Calculated properties

Calculations on the point defect V_{Ca} in anti-Ruddlesden-Popper Ca4Sb2O (4c position, (x, y, z) = (0, 0.5, 0)) with HSE06 hybrid DFT yield a (0/−) acceptor level above the valence band of 0.01 eV, a (0/−) acceptor level below the conduction band of 1.53 eV, a (−/2−) double acceptor level above the valence band of 0.05 eV and a (−/2−) double acceptor level below the conduction band of 1.49 eV. Calculations on the (111) surface of cubic K2HfF6 (Fm-3m, no. 225) (top layer KF3, then Hf) with r2SCAN meta-GGA yield a calculated surface gap of 8.07 eV.